Computed values

Formula & Symmetry & System & Theory & Remark & Result \\
\hline
dissociation of adsorbed Al(C$_{2}$H$_{5}$)I$_{2}$ into adsorbed AlI$_{2}$ and C$_{2}$H$_{5}$ on the Al-terminated (110) surface of D0₂₃ ZrAl$_{3}$ & - & - & harmonic transition-state theory on RPBE//rev-vdW-DF2 & the saddle has no imaginary mode on a rigid slab & 200 °C forward rate constant, log10(k/s⁻¹) 9.3; 300 °C forward rate constant, log10(k/s⁻¹) 9.8; 400 °C forward rate constant, log10(k/s⁻¹) 10.2; log10(k$_{rev}$/s⁻¹) at 300 °C, per site at unit coverages 9.1; log10 of the reactive uptake coefficient per gas-surface collision at T = 300 °C 0.0 \\
Na_W substitutional defect in amorphous WSi$_{2}$ & - & averaged over the different sites & RPBE on r2SCAN geometries & not checked against measurements; a learned potential made the glass; the glass settled further at some sites & ΔE$_{sub}$, reference: bulk Na, bulk W 2.08 eV \\
GaAl$_{3}$P$_{4}$ & P$\bar{4}$3m & indium on the aluminum site (In$_{Al}$), atomically ordered alloy & r2SCAN & - & Q$_{Bader}$(In), q = 0 0.96 e \\
parallel GaSe bilayer along the AbbA BccB → AbbA CaaC sliding path & - & +4% equibiaxial strain, bottom-up stacking notation, uppercase anions & rev-vdW-DF2 & not checked against measurements; sensitive to the choice of valence shells & energy per unit length of a shear soliton (FK model) 0.673 eV/nm; tensile domain-wall energy per unit length in the FK model 1.031 eV/nm; tensile domain wall width (Frenkel-Kontorova model) 5.61 nm \\
an extra Ti atom in amorphous Si3N4 & - & charge 0, mean over cells & PBEsol on r2SCAN geometries & not checked against measurements; a learned potential made the glass; the guest binds to a flaw of the glass in some cells; a lower path may be missing; charge or spin leaves the guest in some cells & migration barrier over 10 Å from the lowest-energy site 3.73 eV \\
Ni(CH$_{2}$CHCH$_{2}$)$_{2}$* → Ni(CH$_{2}$CHCH$_{2}$)* + CH$_{2}$CHCH$_{2}$* on Al-terminated NiAl(100) & - & - & r2SCAN+rVV10//rev-vdW-DF2 & this method puts whole depositions too far uphill & surface reaction energy ΔE, each adsorbate in its own cell -1.11 eV \\
rutile TiO$_{2}$ & - & nickel on the titanium site (Ni$_{Ti}$), total magnetization (μB): 2 for q = +2, 1 for q = +1 & HSE06 & the same atoms are lower as another defect; the spin is unsure; one charge is never the lowest (negative U); depends on the cell's size; from an extrapolated curve; such barriers missed their lab check, and real ones can be far lower & classical electron trapping barrier from configuration-coordinate potential energy curves, defect charge +2 before capture 1.26 eV; electron capture barrier from Marcus theory (initial charge state +2) 0.90 eV \\
gaseous FeF2(CO)4 & - & name: tetracarbonyldifluoroiron & G0W0@ωB97X-D3(BJ)//ωB97X-D3(BJ) & not checked against measurements; a ground state's spin is unsure & binding energy of the occupied level numbered 13 from the HOMO, degenerate sets counted once 17.7 eV; binding energy of the occupied level numbered 14 from the HOMO, degenerate sets counted once 18.1 eV; binding energy of the occupied level numbered 15 from the HOMO, degenerate sets counted once 20.3 eV; binding energy of the occupied level numbered 16 from the HOMO, degenerate sets counted once 20.7 eV; binding energy of the occupied level numbered 17 from the HOMO, degenerate sets counted once 32.9 eV; binding energy of the occupied level numbered 18 from the HOMO, degenerate sets counted once 36.5 eV \\